Calculations on LuCo3P2 (P6/mmm) (on the lattice of HfCo3P2) with DFT-r2SCAN yield an electronic density of states near the Fermi level (within about 0.2 eV) of 0.440 states/eV per atom and a largest atomic spin magnetic moment of 0.041 μ_B. Calculations on SrTiO₃ (R3m) with DFT-r2SCAN (remark: doubtful: it includes the strain energy of another functional's geometry) yield a total-energy difference E − E_P4mm of -0.24 meV/atom. Calculations on a 2D sheet of TaSTe with DFT-PBE (remark: doubtful) yield a work function of 4.12 eV. Calculations on InGaPSb (R3m) with PET-OMat-S (machine-learned potential) yield a lowest Γ-point phonon frequency excluding acoustic modes (imaginary reported as negative) of 47.43 cm^-1. With DFT-PBE, we obtain for RbFeTe₂ (C2/c) (+0.75% biaxial strain in the (100) plane) a mean atomic volume of 36.5 Å^3/atom. With MACE-MPA-0 (machine-learned potential), we obtain for Ga₂AlN₂As (P3m1) (+2.4% uniaxial strain along [11-20]) a mean atomic volume of 14.5 Å^3/atom. With DFT-PBEsol, we obtain for InGaAlP₃ (P6₃mc) a polycrystalline transverse sound velocity of 3.261 km/s and a θ_D from the mean sound velocity of 386.3 K. With optB88-vdW, we obtain for SrMg₂CaH₈ (P-3m1) a calculated E_gap of 2.46 eV. Calculations on BiCr₃F₁₂ (Im-3m) with PBE+U yield a net magnetic moment μ of 0.19 μ_B/atom. Calculations on SrCd₂Ag (P4/mmm) with DFT-PBEsol yield an incompressibility of 47 GPa. Calculations on Ni2PF (R-3m) with DFT (LDA) yield an electronic density of states near the Fermi level (within about 0.2 eV) of 0.374 states/eV per atom and an average band velocity magnitude at E_F of 2.449 10⁵ m/s. Calculations on Ca₃ZrTi₂O₉ (P4/mmm) with MACE-MPA-0 (machine-learned potential) (remark: without LO-TO splitting) yield a maximum zone-center phonon frequency (no LO-TO splitting) of 839 cm^-1.